Calculated properties

## Ir(Me-amd)(CO)2* → Ir(CH3NC(CH3)NCH2)(CO)2* + H* on Ir(111) with 5.6 CO nm⁻² preadsorbed, 1.61 nm² cell, Me-amd: N,N'-dimethylacetamidinate
r2SCAN+rVV10//rev-vdW-DF2 results
remark: the same calculation in rev-vdW-DF2 missed its lab check on clean surfaces' barriers; it binds differently on the clean surface
change in apparent activation energy relative to the clean surface, both measured from the gas phase: 1.13 eV